According to RPBE//rev-vdW-DF2, the reaction Mo(CH2CHCH2)Cp(CO)2* → MoCp(CO)2* + CH2CHCH2* on Mo(110) precovered with 1.7 (Cp) per nm² (1.75 nm² cell) (remark: an adsorbed state may be short-lived; no saddle, as the path falls straight to the products) has a barrier along the proposed path, relative to the adsorbed reactant of 0.06 eV.
At the rev-vdW-DF2 level, the reaction Ru(CH3C(CH)CHC(CH2)CH3)(EtCp)* → Ru(EtCp)* + CH3C(CH)CHC(CH2)CH3* on Ru(10-15) (remark: this method missed its lab check; no saddle, as the path falls straight to the products) shows a barrier along the proposed path, relative to the adsorbed reactant of 1.08 eV.
According to optB88-vdW//rev-vdW-DF2, scission of surface-bound Co(CO)<sub>4</sub> into surface-bound Co(CO)<sub>3</sub> and CO on the Al/Co termination of CoAl(110) (remark: the same calculation in rev-vdW-DF2 missed its lab check; it probably has a faster way to split; no saddle, as the path falls straight to the products) has a barrier along the proposed path, relative to the adsorbed reactant of 0.06 eV and a peak energy of the proposed reaction pathway with respect to the gaseous reactant of -3.71 eV.